First-principles data

Task: estimate the PBE result for Hf2TeSe3 (space group P3m1) (remark: doubtful: it includes the strain energy of another functional's geometry).
Answer: E$_{mix}$ (ref. HfSe$_2$ and HfTe$_2$, both P$\bar{3}$m1) 4.004 meV/atom